Calculated properties

With HSE06, we obtain for Al-site Si (Si_{Al}) in sodalite-type Ca4Al6O13 a transition level ε(+1/0) measured from the VBM of 5.40 eV and a transition level ε(+1/0) measured down from the CBM of 0.16 eV.